Simulation summary

CdCa₂Cs₃F₉ in P3̄m1, No. 164 by r²SCAN → energy of formation -3.40 eV per atom
In₃CuPd₁₂ in P4/mmm, No. 123 by r²SCAN → energy of formation -0.36 eV per atom
ThCs₂Se₃ in C2/m, No. 12 by r2SCAN+rVV10 → energy of formation -1.82 eV per atom
AuAgY₂ in P4/mmm, No. 123 by r²SCAN → energy of formation -0.63 eV per atom